DFT results

optB88-vdW predicts that ζ′-Au5Sn ((0001) biaxial strain, ε = +1.5%) (remark: doubtful: the k-mesh, or the interpolation on it, may be too coarse) has a near-Fermi-level density of states (DOS, window half-width ≈ 0.2 eV) of 0.314 states/eV per atom. r2SCAN-L gives PtNb2Se6 in C2/m a near-Fermi-level density of states (DOS, window half-width ≈ 0.2 eV) of 0.184 states/eV per atom. SCAN gives PdAuSn in F-43m, no. 216 a near-Fermi-level density of states (DOS, window half-width ≈ 0.2 eV) of 0.454 states/eV per atom and an average band velocity magnitude at EF of 9.735 10⁵ m/s. DFT (PBEsol) gives FeNi5 in Cmmm (on the lattice of FePd5) a near-Fermi-level density of states (DOS, window half-width ≈ 0.2 eV) of 1.275 states/eV per atom, a DOS spin polarization near EF of -68.94 %, a largest on-site spin moment of 3.101 Bohr magnetons, a magnetocrystalline anisotropy energy (MAE, easy axis positive) of -0.011 meV atom⁻¹, a K_MCA (> 0 for an easy axis) of -0.120 MJ/m³ and an atomic orbital magnetic moment (most magnetic element) of 0.073 Bohr magnetons.